First-principles data

Q: What does GGA-PBEsol give for a Ru$_\text{Ca}$ center in CaO$_{4}$W (I4$_{1}$/a, #88) (1 in every 8 substituted)?
A: The net spin moment of the cell is 4 μB and the largest spin moment on one atom is 2.982 μB.

Task: estimate the r2SCAN+rVV10 result for a neutral Ga interstitial in ScGaO3 (R3) (40-atom cell).
Answer: net spin moment of the cell 1 μB and largest spin moment on one atom 0.108 μB

Q: What does r²SCAN give for a N$_\text{O}$ center (site 3 of 4) in CrLi$_{2}$O$_{4}$ (R$\bar{3}$, #148) (1 in every 24 substituted)?
A: The net spin moment of the cell is 1 μB and the largest spin moment on one atom is 0.583 μB.

Task: estimate the r2SCAN+D3(BJ) result for Ir substituting for Ge in kesterite Cu2ZnGeS4 (I-4) (1 in 4) (remark: doubtful).
Answer: net spin moment of the cell 1 μB and largest spin moment on one atom 0.465 μB

Q: What does rSCAN give for Bi substituting for Se in KLi2SbSe4 (I-42m) (1 in 16) (remark: doubtful)?
A: The net spin moment of the cell is 0.333 μB and the largest spin moment on one atom is 0.139 μB.

Q: What does PBEsol+D3(BJ) give for a Cl$_\text{S}$ center in Cs$_{2}$S$_{2}$Se (Cmc2$_{1}$, #36) (1 in every 12 substituted)?
A: The net spin moment of the cell is 1 μB and the largest spin moment on one atom is 0.392 μB.

Task: estimate the HLE17 result for a Ge$_\text{As}$ center in AsFO (Cc, #9) (1 in every 12 substituted).
Answer: net spin moment of the cell 1.003 μB

Task: estimate the GGA-PBEsol result for a neutral Zn vacancy (site 3 of 4) in Mg4Zn4S7Se (Pm) (32-atom cell) (remark: doubtful: the moment doesn't fit the electron count, so bands are partly filled on this k-mesh).
Answer: net spin moment of the cell 1.779 μB and largest spin moment on one atom 0.272 μB

Q: What does vdW-DF2 give for a Cu$_\text{W}$ center in scheelite-type BaO$_{4}$W (1 in every 4 substituted)?
A: The net spin moment of the cell is 1 μB and the largest spin moment on one atom is 0.356 μB.

Task: estimate the AK13 result for Sb substituting for Se in CuAl2AsSe2 (I-4m2) (1 in 10).
Answer: net spin moment of the cell 1 μB and largest spin moment on one atom 0.200 μB

Q: What does r²SCAN give for a Sr$_\text{Ta}$ center (site 1 of 2) in BiO$_{4}$Ta (P$\bar{1}$, #2) (1 in every 4 substituted)?
A: The net spin moment of the cell is 1 μB and the largest spin moment on one atom is 0.226 μB.

Task: estimate the r2SCAN+rVV10 result for a neutral V$_\text{Mn}$ center in Ag$_{2}$GeMnS$_{4}$ (I$\bar{4}$, #82) (simulation box of 32 atoms).
Answer: net spin moment of the cell 3.001 μB and largest spin moment on one atom 4.337 μB

Q: What does r2SCAN+D3(BJ)-ATM give for a neutral V$_\text{N}$ center in N$_{2}$Sn (Pa$\bar{3}$, #205) (simulation box of 24 atoms) (remark: doubtful)?
A: The net spin moment of the cell is 0.400 μB and the largest spin moment on one atom is 0.079 μB.

Q: What does TASK give for a neutral Ga vacancy in BaSrGa4O8 (Imm2) (28-atom cell)?
A: The net spin moment of the cell is 3.003 μB and the largest spin moment on one atom is 0.726 μB.

Task: estimate the GGA-PBEsol result for a neutral V$_\text{Zn}$ center in CdMgO$_{3}$Zn (P6$_{3}$mc, #186) (simulation box of 48 atoms) (remark: doubtful: the moment doesn't fit the electron count, so bands are partly filled on this k-mesh).
Answer: net spin moment of the cell 0.945 μB and largest spin moment on one atom 0.345 μB

Q: What does r2SCAN+D3(BJ)-ATM give for a neutral V$_\text{K}$ center in C$_{2}$IKN$_{2}$ (C2/m, #12) (simulation box of 24 atoms)?
A: The net spin moment of the cell is 0.999 μB and the largest spin moment on one atom is 0.125 μB.

Q: What does r2SCAN+D3(BJ)-ATM give for a Sn$_\text{V}$ center (site 2 of 2) in InO$_{8}$V$_{2}$Y (I$\bar{4}$m2, #119) (1 in every 6 substituted)?
A: The net spin moment of the cell is 1 μB and the largest spin moment on one atom is 0.150 μB.

Task: estimate the LDA result for a Cd$_\text{Al}$ center in AlGa$_{5}$P$_{2}$Sb$_{4}$ (P3m1, #156) (1 in every 4 substituted) (remark: doubtful).
Answer: net spin moment of the cell 0.000 μB and largest spin moment on one atom 0.000 μB

Q: What does WC give for Nb substituting for Mg in MgO (Fm-3m) (12.5% Nb)?
A: The net spin moment of the cell is 3 μB and the largest spin moment on one atom is 1.739 μB.

Q: What does r²SCAN give for vanadium replacing germanium in rhombohedral GeTe (1 in every 16 substituted)?
A: The net spin moment of the cell is 3 μB and the largest spin moment on one atom is 2.748 μB.

Q: What does r²SCAN give for a Pt$_\text{Mg}$ center (site 1 of 2) in β-MgMoO$_{4}$ (1 in every 8 substituted)?
A: The net spin moment of the cell is 2 μB and the largest spin moment on one atom is 1.227 μB.

Task: estimate the r²SCAN result for a Ru$_\text{Pt}$ center in 1T-PtS$_{2}$ (1 in every 9 substituted) (remark: doubtful: the moment doesn't fit the electron count, so bands are partly filled on this k-mesh).
Answer: net spin moment of the cell 1.35 μB and largest spin moment on one atom 0.612 μB

Q: What does LAK give for a neutral Ba$_\text{Li}$ center in ordered Na$_{0.5}$Li$_{0.5}$BaH$_{3}$ (P4/mmm, #123) (simulation box of 40 atoms)?
A: The net spin moment of the cell is 1 μB and the largest spin moment on one atom is 0.093 μB.

Task: estimate the r²SCAN result for a neutral V$_\text{C}$ center in C$_{2}$CsCu (P4$_{2}$/mmc, #131) (simulation box of 32 atoms).
Answer: net spin moment of the cell 2 μB

Q: What does r²SCAN give for K substituting for Ba (site 2 of 2) in Ba4CoTaO8 (Cmmm) (1 in 12)?
A: The net spin moment of the cell is 11 μB and the largest spin moment on one atom is 3.003 μB.

Q: What does GGA-PBEsol give for an O$_\text{N}$ center in C$_{4}$CoHgN$_{4}$Se$_{4}$ (P1, #1) (1 in every 8 substituted)?
A: The net spin moment of the cell is 5 μB and the largest spin moment on one atom is 2.195 μB.

Q: What does GGA-PBEsol give for a H$_\text{O}$ center in Ba$_{2}$O$_{6}$SnZr (I4/mmm, #139) (1 in every 18 substituted) (remark: doubtful)?
A: The net spin moment of the cell is 0.111 μB and the largest spin moment on one atom is 0.019 μB.

Task: estimate the HISS result for V substituting for As (3-fold site) in As2Se3 (C2/m) (1 in 12).
Answer: net spin moment of the cell 2 μB and largest spin moment on one atom 1.930 μB

Q: What does GGA-PBEsol give for a neutral Cu$_\text{i}$ center in MgS$_{3}$Sr$_{2}$ (P$\bar{3}$m1, #164) (simulation box of 24 atoms) (remark: doubtful)?
A: The net spin moment of the cell is 0.100 μB and the largest spin moment on one atom is 0.004 μB.

Q: What does LDA give for a Ga$_\text{W}$ center in monoclinic O$_{4}$WZn (dopant: Ga, 25%)?
A: The net spin moment of the cell is 3 μB and the largest spin moment on one atom is 0.734 μB.

Task: estimate the r²SCAN result for an O$_\text{F}$ center in F$_{6}$Fr$_{2}$LuRb (Fm$\bar{3}$m, #225) (1 in every 18 substituted).
Answer: net spin moment of the cell 1 μB and largest spin moment on one atom 0.871 μB

Task: estimate the HSE result for a P$_\text{B}$ center in B$_{2}$FeTa$_{2}$ (P4/mbm, #127) (1 in every 12 substituted) (remark: doubtful).
Answer: net spin moment of the cell 13.8 μB